Calculated properties

Ti2TaBa3O9 (space group Cmmm, #65), +1% [001] uniaxial strain, lateral dimensions fixed by SevenNet-l3i5 (machine-learned potential) -> energy difference ΔE with respect to the unstrained lattice 1.116 meV/atom, uniaxial stress (tension positive) 2.598 GPa
Sn3GeSi2N8 (space group Pm, #6) by PET-OMat-S+D3(BJ) (machine-learned potential) -> mean atomic volume 13.7 Å³ per atom
AlGaIn2N4 (space group P3m1, #156), P3m1 atomic arrangement with 20% mixed pairs by DFT-PBE -> crystallographic density D_x 5.842 g/cm^3, ⟨d_NN⟩ 2.010 Å, unit cell dimension a 3.370 Å, cell parameter along the c axis 22.10 Å
Pt2Mo-type Ni2V (space group Immm, #71), uniaxial strain ∥ [100]: -1% by PET-OMAD-S (machine-learned potential) -> min. optical phonon freq. at Γ (imag. as negative) 186.6 cm^-1